Task: estimate the PET-MAD-S 1.6 (machine-learned potential) result for the (001) surface of Sr2PdIn2 (C2/m) (11.0 Å film).
Answer: surface energy per unit area 0.66 J/m2

Q: What does hybrid DFT (HSE06) give for the (11-20) surface of K4CdBi2 (R-3m) (15.2 Å film)?
A: The surface energy per unit area is 0.23 J/m2.

Q: What does HSE03+SOC give for the (11-20) face of hcp Sn (P6_3/mmc) (10.1 Å film) (remark: doubtful: it includes the strain energy of another functional's geometry)?
A: The surface energy per unit area is 0.41 J/m2.
When Sn (I41/amd) is measured, the mean surface energy is 0.68 J/m² (solid at melting point).

Q: What does HSE12 give for the (101) surface of Rb2ZrCl4Br2 (I4/m) (11.9 Å film) (remark: doubtful: it includes the strain energy of another functional's geometry)?
A: The surface energy per unit area is 0.06 J/m2.

Q: What does MACE-MPA-0 (machine-learned potential) give for the (110) face of Nb4Mo3Cr intermetallic (P4/mmm) (6.7 Å film)?
A: The surface energy per unit area is 2.43 J/m2.

Task: estimate the DFT (r2SCAN) result for the (110) surface of TaW4Ir5 (P4/mmm) (3.9 Å film).
Answer: surface energy per unit area 3.31 J/m2

Task: estimate the hybrid DFT (HSE06) result for the (110) surface of Nb3In (P4/mmm) (12.0 Å film) (remark: doubtful: it includes the strain energy of another functional's geometry).
Answer: surface energy per unit area 2.02 J/m2

Task: estimate the hybrid DFT (HSE06) result for the (010) face of LiLa2O3H (Immm) (9.3 Å film).
Answer: surface energy per unit area 1.02 J/m2